DFT results

PBEsol gives a neutral lattice vacancy in gray antimony (Sb) (under -2% of biaxial strain in the (0001) plane, 32-atom cell) an average outward displacement of the defect's nearest neighbors of -0.128 Å and a maximum host-atom displacement of 0.368 Å. PBEsol gives the (100) surface of TiMn2Sn (space group Ama2) (4.4 Å film) (remark: doubtful) a work function Φ of 4.47 eV. PBE gives cadmium replacing aluminum (6-fold site) in Al$_2$N$_6$Sc$_3$Y (space group #5) (1 in 6) (remark: doubtful: the moment doesn't fit the electron count, so bands are partly filled on this k-mesh) a calculated largest gap near E$_F$ of 0.982 eV and a calculated highest occupied to lowest unoccupied eigenvalue gap of 0.000 eV. r2SCAN gives the (11$\bar{2}$0) surface plane of AsGa$_4$P$_2$Sb (space group #160) (6.0 Å film) (remark: doubtful: it includes the strain energy of another functional's geometry) a surface energy σ of 0.70 J m⁻².